DFT results

IrCrZnO6 (#102)
functional: DFT (r2SCAN)
field gradient Vzz (Ir): -18.4 ×10²¹ V/m²
field gradient's asymmetry (Ir): 0.10
quadrupole coupling size (Ir): 364 MHz
highest NQR line (Ir): 182 MHz

AlGeP (P3m1)
functional: r²SCAN with HSE06 band edges
p type limit above valence band: -0.71 eV